compound; case; theory; remark; result
non-crystalline In–Ga–Zn oxide with [In]:[Ga]:[Zn] = 5:1:6; "O atom (bonded to 3 In and 1 Ga; 3.36 Å from the defect) at an O vacancy holding one H (charge +1; as H on metal; the missing O was bonded to 3 In; nearest metals In at 2.1 Å, In at 2.3 Å, In at 2.5 Å, Zn at 3.4 Å and In at 3.5 Å)"; r2SCAN; "not checked against measurements; a learned potential made the glass; without the cell's charged background, about 0.2 eV higher per unit of positive charge; with the core hole its sign may differ"; "O 1s binding energy shift without final-state effects, relative to the O average in the defect-free film 0.41 eV; defect-induced initial-state shift in the O 1s binding energy of the same atom 0.01 eV"
non-crystalline In–Ga–Zn oxide with [In]:[Ga]:[Zn] = 2:1:3; "O atom (bonded to 1 In and 3 Zn; 3.33 Å from the defect) at an O vacancy (charge 0; the missing O was bonded to 1 In, 1 Ga and 2 Zn; nearest metals Zn at 1.6 Å, Zn at 1.6 Å, In at 2.0 Å, Ga at 2.3 Å and Zn at 3.3 Å)"; r2SCAN; "not checked against measurements; a learned potential made the glass; with the core hole its sign may differ"; "O 1s binding energy shift without final-state effects, relative to the O average in the defect-free film -0.10 eV; defect-induced initial-state shift in the O 1s binding energy of the same atom 0.35 eV"
a-In-Zn-O (cation ratio In:Zn = 1:1); "O atom (bonded to 3 In and 1 Zn; 3.89 Å from the defect) at an O vacancy holding one H (charge +1; as H on metal; the missing O was bonded to 1 In and 3 Zn; nearest metals Zn at 2.0 Å, In at 2.2 Å, Zn at 2.3 Å, In at 3.0 Å and Zn at 3.1 Å)"; r2SCAN; "not checked against measurements; a learned potential made the glass; includes a lasting rearrangement of the glass; without the cell's charged background, about 0.2 eV higher per unit of positive charge; with the core hole its sign may differ"; "O 1s binding energy shift without final-state effects, relative to the O average in the defect-free film 0.13 eV; defect-induced initial-state shift in the O 1s binding energy of the same atom 0.09 eV"
non-crystalline In–Ga–Zn oxide with [In]:[Ga]:[Zn] = 2:3:1; "O atom (bonded to 1 In and 2 Ga; 3.97 Å from the defect) at an O vacancy holding two H (charge +2; as one H on metal and a hydroxyl; the missing O was bonded to 1 In and 2 Ga; nearest metals Ga at 1.9 Å, In at 1.9 Å, Ga at 3.1 Å, Ga at 3.2 Å and Ga at 3.6 Å)"; r2SCAN; "not checked against measurements; a learned potential made the glass; includes a lasting rearrangement of the glass; without the cell's charged background, about 0.2 eV higher per unit of positive charge; with the core hole its sign may differ"; "O 1s binding energy shift without final-state effects, relative to the O average in the defect-free film -0.20 eV; defect-induced initial-state shift in the O 1s binding energy of the same atom -0.42 eV"
a-Ga-Zn-O (cation ratio Ga:Zn = 1:1); "O atom (bonded to 1 Ga and 2 Zn; 3.71 Å from the defect) at an O vacancy holding two H (charge 0; as two H on metals; the missing O was bonded to 2 Ga and 1 Zn; nearest metals Ga at 1.8 Å, Ga at 2.1 Å, Zn at 2.1 Å, Ga at 3.5 Å and Zn at 3.7 Å)"; r2SCAN; "not checked against measurements; a learned potential made the glass; with the core hole its sign may differ"; "O 1s binding energy shift without final-state effects, relative to the O average in the defect-free film -0.54 eV; defect-induced initial-state shift in the O 1s binding energy of the same atom -0.04 eV"
amorphous In-Ga-Zn oxide (In:Ga:Zn = 3:1:1); "O atom (bonded to 1 Ga and 2 Zn; 3.15 Å from the defect) at an O vacancy holding one H (charge -1; as H on metal; the missing O was bonded to 2 In and 2 Zn; nearest metals Zn at 1.8 Å, Zn at 1.9 Å, In at 2.1 Å, In at 2.6 Å and Zn at 3.7 Å)"; r2SCAN; "not checked against measurements; a learned potential made the glass; it may ionize in a larger cell; metals trap two of the electrons, and in HSE06 such forms are almost never as stable as charge +1; without the cell's charged background, about 0.2 eV higher per unit of positive charge; with the core hole its sign may differ"; "O 1s binding energy shift without final-state effects, relative to the O average in the defect-free film -0.14 eV; defect-induced initial-state shift in the O 1s binding energy of the same atom 0.23 eV"
amorphous In-Ga-Zn oxide (In:Ga:Zn = 3:2:1); "O atom (bonded to 2 In, 1 Ga and 1 Zn; 3.84 Å from the defect) at an O vacancy (charge 0; the missing O was bonded to 1 In, 1 Ga and 2 Zn; nearest metals In at 1.7 Å, Zn at 1.9 Å, Zn at 2.2 Å, Ga at 2.6 Å and In at 3.6 Å)"; r2SCAN; "not checked against measurements; a learned potential made the glass; includes a lasting rearrangement of the glass; with the core hole its sign may differ"; "O 1s binding energy shift without final-state effects, relative to the O average in the defect-free film 0.36 eV; defect-induced initial-state shift in the O 1s binding energy of the same atom -0.18 eV"
a-Ga-Zn-O (cation ratio Ga:Zn = 1:5); "O atom (bonded to 4 Zn; 3.74 Å from the defect) (the lower in shift of 2 such) at an O vacancy (charge 0; the missing O was bonded to 4 Zn; nearest metals Zn at 1.5 Å, Zn at 1.5 Å, Zn at 1.9 Å, Zn at 2.4 Å and Zn at 3.4 Å)"; r2SCAN; "not checked against measurements; a learned potential made the glass; with the core hole its sign may differ"; "O 1s binding energy shift without final-state effects, relative to the O average in the defect-free film -0.04 eV; defect-induced initial-state shift in the O 1s binding energy of the same atom -0.05 eV"
a-In-Ga-O (cation ratio In:Ga = 2:1); "O atom (bonded to 3 In; to 3 In and 1 Ga without the defect; 2.92 Å from the defect) at interstitial H (charge -1; as a hydroxyl; nearest metals Ga at 2.5 Å, In at 2.7 Å, In at 2.8 Å, In at 3.0 Å and In at 3.1 Å)"; r2SCAN; "not checked against measurements; a learned potential made the glass; it may ionize in a larger cell; metals trap two of the electrons, and in HSE06 such forms are almost never as stable as charge +1; includes a lasting rearrangement of the glass; without the cell's charged background, about 0.2 eV higher per unit of positive charge; with the core hole its sign may differ"; "O 1s binding energy shift without final-state effects, relative to the O average in the defect-free film -0.41 eV; defect-induced initial-state shift in the O 1s binding energy of the same atom -0.78 eV"
amorphous In-Ga-Zn oxide (In:Ga:Zn = 2:1:2); "O atom (bonded to 2 In, 1 Ga and 1 Zn; to 1 In, 1 Ga and 1 Zn without the defect; 2.54 Å from the defect) at interstitial H (charge -1; as H on metal; nearest metals Zn at 1.7 Å, Zn at 1.8 Å, In at 3.0 Å, Ga at 3.0 Å and In at 3.2 Å)"; r2SCAN; "not checked against measurements; a learned potential made the glass; usually not the lowest form at this charge; without the cell's charged background, about 0.2 eV higher per unit of positive charge; with the core hole its sign may differ"; "O 1s binding energy shift without final-state effects, relative to the O average in the defect-free film -0.05 eV; defect-induced initial-state shift in the O 1s binding energy of the same atom 0.01 eV"
non-crystalline In–Ga–Zn oxide with [In]:[Ga]:[Zn] = 1:3:6; "O atom (of a hydroxyl; neighbours Zn at 1.96 Å (which has 4 O), In at 2.03 Å (4 O); H at 0.993 Å; 0.99 Å from the defect) at interstitial H (charge +1; as a hydroxyl; nearest metals Zn at 2.5 Å, Ga at 2.7 Å, In at 2.8 Å, Zn at 3.0 Å and Zn at 3.1 Å)"; r2SCAN; "not checked against measurements; a learned potential made the glass; without the cell's charged background, about 0.2 eV higher per unit of positive charge; with the core hole its sign may differ"; "O 1s binding energy shift without final-state effects, relative to the O average in the defect-free film 0.23 eV; defect-induced initial-state shift in the O 1s binding energy of the same atom 0.59 eV"
a-In-Ga-O (cation ratio In:Ga = 1:1); "O atom (bonded to 1 In and 2 Ga; 3.78 Å from the defect) at an O vacancy (charge +2; the missing O was bonded to 3 Ga; nearest metals Ga at 2.2 Å, Ga at 2.2 Å, Ga at 2.8 Å, Ga at 2.9 Å and Ga at 3.5 Å)"; r2SCAN; "not checked against measurements; a learned potential made the glass; without the cell's charged background, about 0.2 eV higher per unit of positive charge; with the core hole its sign may differ"; "O 1s binding energy shift without final-state effects, relative to the O average in the defect-free film -0.20 eV; defect-induced initial-state shift in the O 1s binding energy of the same atom 0.02 eV"
a-In-Zn-O (cation ratio In:Zn = 5:1); O atom (neighbours Zn at 1.98 Å (which has 5 O), Zn at 2.02 Å (4 O), In at 2.11 Å (6 O), In at 2.40 Å (6 O)), quenched sample no. 7, free of defects; r2SCAN; "not checked against measurements; a learned potential made the glass"; O 1s binding energy shift without final-state effects, relative to the O average in the defect-free film -0.12 eV
amorphous In-Zn oxide (In:Zn = 1:5); "O atom (bonded to 1 In and 3 Zn; to 2 In and 2 Zn without the defect; 2.79 Å from the defect) at an O vacancy with one H 4.0 Å away (charge -1; as H on metal; the missing O was bonded to 4 Zn; the metals nearest to the vacant site are In at 1.9 Å, Zn at 2.0 Å, Zn at 2.0 Å, Zn at 2.0 Å and In at 3.2 Å)"; r2SCAN; "not checked against measurements; a learned potential made the glass; it may ionize in a larger cell; metals trap two of the electrons, and in HSE06 such forms are almost never as stable as charge +1; without the cell's charged background, about 0.2 eV higher per unit of positive charge; with the core hole its sign may differ"; "O 1s binding energy shift without final-state effects, relative to the O average in the defect-free film -0.19 eV; defect-induced initial-state shift in the O 1s binding energy of the same atom -0.10 eV"
amorphous In-Zn oxide (In:Zn = 2:1); "O atom (bonded to 2 In and 2 Zn; 3.85 Å from the defect) at an O vacancy with one H 3.8 Å away (charge -1; as H on metal; the missing O was bonded to 3 In and 1 Zn; the metals nearest to the vacant site are Zn at 1.8 Å, In at 1.8 Å, In at 2.2 Å, Zn at 2.9 Å and In at 3.2 Å)"; r2SCAN; "not checked against measurements; a learned potential made the glass; it may ionize in a larger cell; metals trap two of the electrons, and in HSE06 such forms are almost never as stable as charge +1; without the cell's charged background, about 0.2 eV higher per unit of positive charge; with the core hole its sign may differ"; "O 1s binding energy shift without final-state effects, relative to the O average in the defect-free film 0.11 eV; defect-induced initial-state shift in the O 1s binding energy of the same atom 0.03 eV"
amorphous InGaZnO4; "O atom (bonded to 1 In and 3 Zn; 2.32 Å from the defect) at an O vacancy with one H 2.7 Å away (charge -1; as H on metal; the missing O was bonded to 1 In and 3 Zn; the metals nearest to the vacant site are In at 1.4 Å, Zn at 2.2 Å, Zn at 2.4 Å, Zn at 3.0 Å and In at 3.2 Å)"; r2SCAN; "not checked against measurements; a learned potential made the glass; metals trap two of the electrons, and in HSE06 such forms are almost never as stable as charge +1; includes a lasting rearrangement of the glass; without the cell's charged background, about 0.2 eV higher per unit of positive charge; with the core hole its sign may differ"; "O 1s binding energy shift without final-state effects, relative to the O average in the defect-free film -0.75 eV; defect-induced initial-state shift in the O 1s binding energy of the same atom -0.67 eV"
amorphous In-Zn oxide (In:Zn = 1:3); "O atom (bonded to 2 In and 2 Zn; 2.86 Å from the defect) at interstitial H (charge -1; as H on metal; nearest metals In at 1.8 Å, Zn at 2.5 Å, Zn at 2.6 Å, Zn at 2.7 Å and Zn at 3.2 Å)"; r2SCAN; "not checked against measurements; a learned potential made the glass; usually not the lowest form at this charge; without the cell's charged background, about 0.2 eV higher per unit of positive charge; with the core hole its sign may differ"; "O 1s binding energy shift without final-state effects, relative to the O average in the defect-free film -0.04 eV; defect-induced initial-state shift in the O 1s binding energy of the same atom -0.05 eV"
a-In-Ga-O (cation ratio In:Ga = 1:5); "O atom (bonded to 1 In and 2 Ga; to 1 In and 3 Ga without the defect; 2.70 Å from the defect) at an O vacancy holding two H (charge 0; as two H on metals; the missing O was bonded to 3 Ga; nearest metals Ga at 2.0 Å, Ga at 2.1 Å, Ga at 2.5 Å, Ga at 3.4 Å and In at 3.5 Å)"; r2SCAN; "not checked against measurements; a learned potential made the glass; with the core hole its sign may differ"; "O 1s binding energy shift without final-state effects, relative to the O average in the defect-free film -0.10 eV; defect-induced initial-state shift in the O 1s binding energy of the same atom -0.37 eV"
a-Ga-Zn-O (cation ratio Ga:Zn = 1:2); "O atom (bonded to 1 Ga and 3 Zn; 2.36 Å from the defect) at an O vacancy holding one H (charge -1; as H on metal; the missing O was bonded to 1 Ga and 2 Zn; nearest metals Zn at 1.5 Å, Ga at 1.6 Å, Zn at 1.9 Å, Ga at 3.2 Å and Zn at 3.2 Å)"; r2SCAN; "not checked against measurements; a learned potential made the glass; metals trap two of the electrons, and in HSE06 such forms are almost never as stable as charge +1; without the cell's charged background, about 0.2 eV higher per unit of positive charge; with the core hole its sign may differ"; "O 1s binding energy shift without final-state effects, relative to the O average in the defect-free film -0.24 eV; defect-induced initial-state shift in the O 1s binding energy of the same atom 0.00 eV"
non-crystalline In–Ga–Zn oxide with [In]:[Ga]:[Zn] = 4:1:1; "O atom (bonded to 4 In; to 2 In and 1 Zn without the defect; 2.67 Å from the defect) at interstitial H (charge -1; as a hydroxyl; nearest metals Zn at 2.4 Å, In at 2.6 Å, In at 2.7 Å, In at 3.0 Å and In at 3.3 Å)"; r2SCAN; "not checked against measurements; a learned potential made the glass; metals trap two of the electrons, and in HSE06 such forms are almost never as stable as charge +1; includes a lasting rearrangement of the glass; without the cell's charged background, about 0.2 eV higher per unit of positive charge; with the core hole its sign may differ"; "O 1s binding energy shift without final-state effects, relative to the O average in the defect-free film -0.24 eV; defect-induced initial-state shift in the O 1s binding energy of the same atom 0.14 eV"
a-Ga-Zn-O (cation ratio Ga:Zn = 2:1); "O atom (bonded to 2 Ga and 1 Zn; 2.68 Å from the defect) at an O vacancy (charge 0; the missing O was bonded to 3 Ga; nearest metals Ga at 1.6 Å, Ga at 1.7 Å, Zn at 3.4 Å, Zn at 3.4 Å and Ga at 3.5 Å)"; r2SCAN; "not checked against measurements; a learned potential made the glass; includes a lasting rearrangement of the glass; with the core hole its sign may differ"; "O 1s binding energy shift without final-state effects, relative to the O average in the defect-free film 0.03 eV; defect-induced initial-state shift in the O 1s binding energy of the same atom 0.00 eV"
non-crystalline In–Ga–Zn oxide with [In]:[Ga]:[Zn] = 1:4:1; "O atom (bonded to 3 Ga; 2.88 Å from the defect) at an O vacancy holding one H (charge +1; as H on metal; the missing O was bonded to 3 Ga; nearest metals Ga at 1.7 Å, Ga at 1.9 Å, Ga at 2.4 Å, Ga at 3.6 Å and Ga at 3.8 Å)"; r2SCAN; "not checked against measurements; a learned potential made the glass; without the cell's charged background, about 0.2 eV higher per unit of positive charge; with the core hole its sign may differ"; "O 1s binding energy shift without final-state effects, relative to the O average in the defect-free film 0.27 eV; defect-induced initial-state shift in the O 1s binding energy of the same atom 0.17 eV"
a-Ga-Zn-O (cation ratio Ga:Zn = 5:1); "O atom (bonded to 3 Ga; 3.75 Å from the defect) at interstitial H (charge +1; as a hydroxyl; nearest metals Ga at 2.4 Å, Ga at 2.4 Å, Ga at 2.6 Å, Zn at 2.7 Å and Zn at 3.1 Å)"; r2SCAN; "not checked against measurements; a learned potential made the glass; without the cell's charged background, about 0.2 eV higher per unit of positive charge; with the core hole its sign may differ"; "O 1s binding energy shift without final-state effects, relative to the O average in the defect-free film -0.02 eV; defect-induced initial-state shift in the O 1s binding energy of the same atom 0.47 eV"
non-crystalline In–Ga–Zn oxide with [In]:[Ga]:[Zn] = 5:1:3; "O atom (bonded to 2 In and 1 Ga; 3.44 Å from the defect) at an O vacancy (charge +2; the missing O was bonded to 3 In and 1 Zn; nearest metals Zn at 2.2 Å, In at 2.4 Å, In at 2.5 Å, In at 2.6 Å and In at 3.0 Å)"; r2SCAN; "not checked against measurements; a learned potential made the glass; without the cell's charged background, about 0.2 eV higher per unit of positive charge; with the core hole its sign may differ"; "O 1s binding energy shift without final-state effects, relative to the O average in the defect-free film 0.13 eV; defect-induced initial-state shift in the O 1s binding energy of the same atom 0.10 eV"
non-crystalline In–Ga–Zn oxide with [In]:[Ga]:[Zn] = 10:1:1; "O atom (bonded to 2 In, 1 Ga and 1 Zn; 2.75 Å from the defect) at an O vacancy holding one H (charge -1; as H on metal; the missing O was bonded to 2 In and 1 Ga; nearest metals In at 1.6 Å, In at 2.1 Å, Ga at 2.4 Å, Zn at 3.6 Å and In at 3.9 Å)"; r2SCAN; "not checked against measurements; a learned potential made the glass; it may ionize in a larger cell; metals trap two of the electrons, and in HSE06 such forms are almost never as stable as charge +1; without the cell's charged background, about 0.2 eV higher per unit of positive charge; with the core hole its sign may differ"; "O 1s binding energy shift without final-state effects, relative to the O average in the defect-free film 0.61 eV; defect-induced initial-state shift in the O 1s binding energy of the same atom -0.38 eV"
non-crystalline In–Ga–Zn oxide with [In]:[Ga]:[Zn] = 3:1:2; "O atom (bonded to 3 In and 1 Zn; 3.54 Å from the defect) at an O vacancy with one H 2.0 Å away (charge -1; as H on metal; the missing O was bonded to 3 In; the metals nearest to the vacant site are In at 1.7 Å, In at 1.7 Å, In at 2.2 Å, Ga at 3.6 Å and Ga at 3.6 Å)"; r2SCAN; "not checked against measurements; a learned potential made the glass; metals trap two of the electrons, and in HSE06 such forms are almost never as stable as charge +1; without the cell's charged background, about 0.2 eV higher per unit of positive charge; with the core hole its sign may differ"; "O 1s binding energy shift without final-state effects, relative to the O average in the defect-free film -0.18 eV; defect-induced initial-state shift in the O 1s binding energy of the same atom -0.11 eV"
amorphous In-Zn oxide (In:Zn = 1:2); interstitial H (charge +1); r2SCAN; "not checked against measurements; a learned potential made the glass; without the cell's charged background, about 0.2 eV higher per unit of positive charge; with the core hole its sign may differ; some sites aren't minima in HSE06; some sites include a lasting rearrangement of the glass"; "initial-state O 1s core-level shift (CLS) in binding energy versus the same atoms in the pristine host, averaged first over non-OH O within a 4 Å radius of the defect and then over 27 defect sites 0.08 eV; initial-state chemical shift of the O 1s binding energy (average for O up to 4 Å from the defect, OH groups excluded, relative to their own defect-free values, lower end of the range over 27 sites) -0.20 eV; initial-state O 1s BE shift (avg. over non-OH O within 4 Å of the defect vs. same atoms without it, max. of 27 sites) 0.19 eV"